polar orthorhombic (Pca21) HfO2, (011) film at +2% biaxial strain, single domain, axis 1 the long one and 3 along the polarization as counted from fluorite by LDA (remark: not checked against measurements) → C11 351 GPa, C22 387 GPa, C33 383 GPa, C23 122 GPa, C13 100 GPa, C12 132 GPa
wurtzite AlN with La on 8.33% of the cation sites, (0001) film at +2% biaxial strain, one quasi-random Al44La4N48 cell, single domain by r²SCAN+rVV10 (remark: not checked against measurements) → C11 308 GPa, C12 111 GPa, C13 104 GPa, C33 293 GPa, C44 105 GPa
wurtzite Al$_{0.67}$Sc$_{0.33}$N doped with 8.33% Y on the cation sites, (0001) film, -3% biaxial strain, one Al$_{28}$Sc$_{16}$Y$_4$N$_{48}$ SQS, single-domain by PBEsol (remark: not checked against measurements) → C11 276 GPa, C12 156 GPa, C13 128 GPa, C33 236 GPa, C44 67 GPa
AlN (wurtzite), Li content 4.17% and Si content 8.33% of cation sites, fully relaxed, single Al$_{42}$Si$_4$Li$_2$N$_{48}$ SQS, single domain by LDA (remark: not checked against measurements) → C11 382 GPa, C12 137 GPa, C13 109 GPa, C33 361 GPa, C44 114 GPa